With r²SCAN, we obtain for a defect pair of aluminum-site yttrium and hydrogen at an interstitial site in alpha-aluminum oxide (R-3c, rhombohedral) (lowest-energy configuration for each charge state) (remark: not checked against measurements) a defect relaxation volume in charge state +1 at E_F = E_VBM of 16.2 Å3, a V_rel (q = +1, E_F = CBM) of 24.1 Å3, a change in formation energy per unit tensile biaxial strain in the (001) plane for charge state +1 with the Fermi level at the valence band maximum of -397 meV/%, a minimum ∂E_form/∂ε over orientations, uniaxial tension along [100] with lateral relaxation, charge state +1, Fermi level at E_v of -162 meV/% and a max. dE_f/dε over orientations (uniaxial stress ∥ [100], tensile ε > 0, q = +1, E_F = E_VBM) of -112 meV/%.
With PBEsol, we obtain for the band of the C-H stretch of CH bonded to two C and Ir (mixed with the antisymmetric C-H stretch of CH2 bonded to two C; 5 modes per cell) at the reacting site after the step O-H* + Ir(EtCp)(cod) → O-Ir(cod)* + EtCpH (cod = 1,5-cyclooctadiene) on OH-terminated α-cristobalite SiO2(101) with 4.9 single Si-OH groups per nm² (1.6 nm² surface cell) (remark: such values missed their lab check in r2SCAN+rVV10; another conformer than in r2SCAN+rVV10; the product may have lower forms) a harmonic vibrational frequency (intensity-weighted average) of 3005 cm⁻¹.
Calculations on Mn on Ga's site at the As core of the Lomer edge dislocation in GaAs (F-43m) (Burgers vector 1/2⟨110⟩, line along ⟨110⟩, glide plane (001), core structure: 5/7 ring, one defect per 16.0 Å of line) with r²SCAN (remark: this method missed its lab check in Si; the clean dislocation would itself be charged; includes the potential of a charged line, which depends on the cell; the crystal between the cell's cores is strongly sheared) yield an E_b to the dislocation (q = -1, E_b > 0 attractive) of 1.03 eV.
With RPBE//rev-vdW-DF2, we obtain for the reaction CH3CH2I* → C2H5* + I* on Ru(0001) precovered with 0.6 cymene per nm² (1.59 nm² cell, cymene: p-cymene) (remark: the clean surface's cell may differ in width) a transition-state energy relative to that on the clean surface, both referenced to the gas phase of 0.60 eV.